compound & symmetry & system & theory & substitution energy E$_{sub}$ [eV] \\
\hline
CdSb$_2$ & I4$_1$22, no. 98 & silicon replacing antimony, 1-in-16 replacement & GGA-PBEsol & 1.05 \\